At the DFT (PBEsol) level, a neutral Ga-site vacancy (VGa) (4-fold site) in Sr2Au3Ga6 (P31m) (33-atom supercell, elemental reference states) shows a defect formation energy of 1.23 eV.

At the OFR2 level, a neutral Zr-site vacancy (VZr) (site 3 of 3) in Zr3Ta3Al2C4 (P3m1) (36-atom supercell, elemental reference states) (remark: doubtful: it includes the strain energy of another functional's geometry) shows a defect formation energy of 5.80 eV.

According to HSE06 hybrid DFT, a neutral Te-site vacancy (VTe) (site 4 of 4) in ZrPtSe2Te2 (P3m1) (36-atom supercell, elemental reference states) (remark: doubtful: it includes the strain energy of another functional's geometry) has a defect formation energy of 1.55 eV.

According to r2SCAN meta-GGA, a neutral Pt-on-Ag antisite defect (PtAg) (next to 4 Ag and 8 Pt) in Pt5Ag3 (Cmmm) (32-atom simulation cell, Pt-rich chemical potentials) has a defect formation energy of 0.02 eV.

According to N12, a neutral O-site vacancy (VO) (next to 2 Zn) in Sr2ZnO3 (Immm) (30-atom supercell, elemental reference states) (remark: doubtful: it includes the strain energy of another functional's geometry) has a defect formation energy of 4.15 eV.

According to HSE06 hybrid DFT, a neutral As-on-Sb antisite defect (AsSb) (site 3 of 3) in Al7As4Sb3 (Cm) (28-atom supercell, elemental reference states) has a defect formation energy of -0.68 eV.

According to optB88-vdW, neutral H in an interstitial position (H_i) in MgFePO5 (P1) (32-atom supercell, elemental reference states) (remark: doubtful: it includes the strain energy of another functional's geometry) has a defect formation energy of -0.41 eV.

At the r2SCAN meta-GGA level, a neutral S-site vacancy (VS) in ordered NbS0.5Se1.5 (P-6m2) (36-atom supercell, elemental reference states) (remark: doubtful: it includes the strain energy of another functional's geometry) shows a defect formation energy of 2.07 eV.

According to r2SCAN meta-GGA, neutral H in an interstitial position (H_i) in Sr2Rh3CuGa4 (P-4m2) (30-atom supercell, elemental reference states) has a defect formation energy of 0.08 eV.

At the optPBE-vdW level, a neutral C-site vacancy (VC) in HfTa3C2 (P63/mmc) (48-atom supercell, elemental reference states) (remark: doubtful: it includes the strain energy of another functional's geometry) shows a defect formation energy of 1.65 eV.

According to MACE-MPA-0 (machine-learned potential), a neutral As-on-In antisite defect (AsIn) (site 3 of 4) in In4AlP2As3 (Imm2) (30-atom supercell, elemental reference states) has a defect formation energy of 1.43 eV.

According to PET-MAD-S 1.6 (machine-learned potential), a neutral Si-site vacancy (VSi) (next to 4 Ge) in Ge10Si3C3 (P3m1) (48-atom supercell, elemental reference states) (remark: doubtful: a label or description may not fit the structure that was computed) has a defect formation energy of 0.81 eV.

At the SevenNet-0 (machine-learned potential) level, a neutral Al-on-Co antisite defect (AlCo) (8-fold site) in Ru2Co3Al5 (P4/mmm) (40-atom supercell, elemental reference states) shows a defect formation energy of 0.70 eV.

According to r2SCAN meta-GGA, neutral N in an interstitial position (N_i) in La2Cr2C3 (C2/m) (28-atom supercell, elemental reference states) has a defect formation energy of -1.02 eV.

According to SevenNet-l3i5 (machine-learned potential), a neutral Te vacancy (site 5 of 8) in Sn2BiSb3Te8 (Cm) (42-atom cell, from the pure elements) (remark: doubtful: it includes the strain energy of another functional's geometry) has a defect formation energy of 1.14 eV.

At the SOGGA level, neutral O in an interstitial position (O_i) in Ta2NbN3 (P63/mmc) (48-atom supercell, elemental reference states) (remark: doubtful: it includes the strain energy of another functional's geometry) shows a defect formation energy of 1.92 eV.

At the DFT-LDA level, a neutral Ir-site vacancy (VIr) (site 3 of 3) in Y2Ir4Ge3Si (P-4m2) (30-atom supercell, elemental reference states) (remark: doubtful: it includes the strain energy of another functional's geometry) shows a defect formation energy of 1.59 eV.

According to WC, a neutral Si-site vacancy (VSi) (site 2 of 3) in La2Rh3AlSi4 (P-4m2) (30-atom supercell, elemental reference states) (remark: doubtful: it includes the strain energy of another functional's geometry) has a defect formation energy of 2.23 eV.

According to rev-vdW-DF2, a neutral Sc vacancy in MgSc2Br6 (C2/m) (27-atom cell, from the pure elements) (remark: doubtful: it includes the strain energy of another functional's geometry) has a defect formation energy of 0.54 eV.

At the AM05 level, neutral interstitial Se (Se_i) in ordered ZnS0.125Se0.875 (P1) (32-atom supercell, elemental reference states) (remark: doubtful: it includes the strain energy of another functional's geometry) shows a defect formation energy of 2.14 eV.

According to HSE06 hybrid DFT, a neutral Nb-on-Ta antisite (site 1 of 3) in Ta6Nb5 (C2/m) (33-atom cell, Ta-rich) (remark: doubtful: it includes the strain energy of another functional's geometry) has a defect formation energy of 0.01 eV.

At the r2SCAN+SOC level, a neutral vanadium-site vacancy (v_V) (site 2 of 4) in Hf3V8Mo (Cm) (36-atom supercell, elemental reference states) (remark: doubtful: it includes the strain energy of another functional's geometry) shows a defect formation energy of 2.41 eV.

According to DFT (PBEsol), a neutral Ru-site vacancy (VRu) (next to 3 Al, 3 Ni, 3 Ru and 5 Ti) in Ti2Ru2NiAl (P3m1) (36-atom supercell, elemental reference states) has a defect formation energy of 1.56 eV.

At the r2SCAN meta-GGA level, neutral interstitial Pt (Pt_i) in ScPtGe (Pnma) (24-atom supercell, elemental reference states) shows a defect formation energy of 1.60 eV.

At the DFT (PBEsol) level, a neutral Fe-site vacancy (VFe) (site 2 of 3) in Fe3Co3Pt2Ni2 (P4mm) (40-atom supercell, elemental reference states) shows a defect formation energy of 1.76 eV.

At the BEEF-vdW level, a neutral Ga-site vacancy (VGa) in MgPd2Ga (P4/mmm) (32-atom supercell, elemental reference states) (remark: doubtful: it includes the strain energy of another functional's geometry) shows a defect formation energy of 1.50 eV.

At the DFT (PBEsol) level, a neutral N-site vacancy (VN) (site 1 of 4) in Zr8CN7 (P4/mmm) (32-atom supercell, elemental reference states) shows a defect formation energy of 3.60 eV.

At the r2SCAN+rVV10 level, a neutral Ge-on-Sn antisite defect (GeSn) in ordered Sn0.125Ge0.875 (C2/m) (32-atom simulation cell, Ge-rich chemical potentials) (remark: doubtful: it includes the strain energy of another functional's geometry) shows a defect formation energy of 0.12 eV.

According to PET-MAD-S 1.6 (machine-learned potential), a neutral Sc vacancy in YScCu (P31m) (27-atom cell, from the pure elements) has a defect formation energy of 1.34 eV.

According to WC, a neutral Ta-on-Al antisite defect (TaAl) (12-fold site) in TaCoAl5 (P4/mmm) (28-atom supercell, elemental reference states) (remark: doubtful: it includes the strain energy of another functional's geometry) has a defect formation energy of -0.15 eV.

At the MS-PBEl level, neutral interstitial Nb (Nb_i) in NaLiNb2Se4 (P-3m1) (32-atom supercell, elemental reference states) (remark: doubtful: it includes the strain energy of another functional's geometry) shows a defect formation energy of 4.34 eV.

According to r2SCAN+SOC, a neutral Mo vacancy (next to 9 Mo and 5 Ta) in TaMo (P4mm) (24-atom cell, Ta-rich) (remark: doubtful: it includes the strain energy of another functional's geometry) has a defect formation energy of 3.81 eV.